DFT-r2SCAN gives orthorhombic Ni<sub>2</sub>PtIrO<sub>8</sub> (space group Cmmm, #65) a shear modulus G of 85 GPa and a Young's modulus E of 223 GPa. DFT-r2SCAN gives Nd3BeAlS7 (space group P63) a shear modulus G of 37 GPa and a Young's modulus E of 92 GPa.